Calculated properties

Crystal & Symmetry & System & Method & Remark & Result & measured \\
\hline
La2RuPd & Fm-3m & (110) surface, 5.0 Å film & HSE06 & - & density of states within about 0.2 eV of the Fermi level 0.445 states/eV per atom & - \\
NbRuRhPt intermetallic & Pmmm, no. 47 & - & r2SCAN+SOC & - & density of states within about 0.4 eV of the Fermi level 0.563 states/eV per atom & - \\
yttrium copper silicide (Y$_3$Cu$_4$Si$_2$) & C2/m, no. 12 & V$_\text{Y}$[0] defect (site 2 of 2), supercell of 27 atoms & LDA & - & density of states within about 0.4 eV of the Fermi level 0.537 states/eV per atom & - \\
stannite copper cadmium germanium selenide & - & - & r2SCAN0 & - & calculated widest gap near the Fermi level 1.870 eV; calculated gap between filled and empty levels 1.870 eV & band gap 1.2 eV (α, stannite type) \\
Sr$_2$Pt$_6$BSb & R-3m, no. 166 & Al$_\text{B}$ defect, substitution level 1/4 & rev-vdW-DF2 & - & density of states within about 0.4 eV of the Fermi level 0.428 states/eV per atom & - \\
MoSiC$_2$ & P1, no. 1 & V$_\text{Si}$[0] defect (site 1 of 3), 24-atom simulation cell, with respect to the elemental phases & OFR2 & doubtful: it includes the strain energy of another functional's geometry & defect formation energy 4.68 eV & - \\
Heusler DyAg₂In & - & (110) surface plane, 4.9 Å thick & r2SCAN & - & work function 3.32 eV & - \\
In$_7$N$_6$As & P1, no. 1 & V$_\text{In}$[0] defect (site 5 of 7), supercell of 28 atoms & r2SCAN & - & mean outward shift of the defect site's first shell of neighbours 0.009 Å; largest shift of a host atom 3.183 Å & - \\
indium copper cobalt antimonide (In$_3$Cu$_2$Co$_2$Sb$_3$) & P3m1, no. 156 & - & HSE06 & - & calculated band gap 0.00 eV & - \\
PtZnIn intermetallic & F-43m, no. 216 & - & PET-OMAD-S (machine-learned potential) & - & bulk modulus 102 GPa & - \\
MoSi$_3$C$_4$ & P1, no. 1 & - & SCAN+rVV10 & - & density of states within about 0.4 eV of the Fermi level 0.296 states/eV per atom & - \\
Zr2O2TeS & Imma & - & r2SCAN+D3(BJ) & - & mean electron mass 0.42 m_e & - \\
TiVRu intermetallic & I4mm, no. 107 & - & r2SCAN+SOC & - & density of states within about 0.4 eV of the Fermi level 0.497 states/eV per atom & - \\
Bi2Te3-type indium(III) telluride & - & Ta$_\text{In}$ defect, dopant: Ta, 25% & optB88-vdW & - & density of states within about 0.4 eV of the Fermi level 0.591 states/eV per atom & - \\
barium titanium lead oxide (Ba$_2$TiPbO$_6$) & Fm-3m, no. 225 & N$_\text{O}$ defect, substitution level 1/18 & optPBE-vdW & - & net spin moment of the cell 1.003 μB; largest spin moment on one atom 0.541 μB & - \\
NiCu2Zn3 & P-3m1 & - & r2SCAN & - & lattice constant a 4.106 Å; lattice constant c 9.977 Å & - \\
TiAl$_3$ (titanium trialuminide) & I4/mmm, no. 139 & - & HSE06 & - & density of states within about 0.4 eV of the Fermi level 0.285 states/eV per atom & - \\
NbV5W4 & P4/mmm & (110) surface, 8.6 Å film & HISS & - & work function 4.96 eV & - \\
potassium silver ruthenium fluoride (KAgRuF$_6$) & P312, no. 149 & H$_\text{i}$[0] defect, supercell of 27 atoms & LC-ωPBE & - & calculated gap between filled and empty levels 5.732 eV; net spin moment of the cell 5 μB; largest spin moment on one atom 1.423 μB & - \\
CaMgAuIn intermetallic & Cmc2$_1$, no. 36 & (010) facet, thickness t = 10.4 Å & TM & - & density of states within about 0.2 eV of the Fermi level 0.535 states/eV per atom & - \\
AuSnBi$_2$ intermetallic & Pmmn, no. 59 & (100) facet, thickness t = 5.9 Å & HSE06 & doubtful & density of states within about 0.2 eV of the Fermi level 0.417 states/eV per atom & - \\
thallium tin telluride (Tl$_2$SnTe$_5$) & Fmmm, no. 69 & Te$_\text{Tl}$[0] defect (next to 12 Te and 2 Tl), supercell of 32 atoms & r2SCAN & - & calculated widest gap near the Fermi level 0.391 eV; calculated gap between filled and empty levels 0.000 eV & undoped Tl2SnTe5 (phase not stated): band gap 0.25 eV (Seebeck curve shape) \\
WO$_2$ (tungsten dioxide) & Fm-3m, no. 225 & (110) facet, thickness t = 8.6 Å & r2SCAN & - & mean distance to the nearest neighbour 2.060 Å; distance between the film's outermost nuclei 7.111 Å; shortest distance between two atoms 2.017 Å & - \\
C14 Laves phase TaCo$_2$ & - & Sn$_\text{Co}$ defect (site 2 of 2), substitution level 1/24 & PBEsol & - & density of states within about 0.4 eV of the Fermi level 1.341 states/eV per atom; net spin moment of the cell 0.000 μB; largest spin moment on one atom 0.000 μB & - \\